Calculated properties

BaWS4 [Pnma] by r2SCAN+rVV10 => mean atomic volume 27.4 Å³/atom
Ba$_3$PbBi$_4$O$_{12}$ [P1] by hybrid DFT (HSE06) => calculated VBM–CBM gap 0.78 eV
Li$_3$Ga$_2$O$_3$(BO$_3$) [Cmc2$_1$] by r2SCAN+rVV10 => net magnetization 0.00 μB per atom
SrCu$_3$O$_4$ [Cmmm] by r2SCAN+U => mass per unit volume 5.34 g/cm3, formation energy ΔE$_{cp}$ relative to the most competing phases 24 meV per atom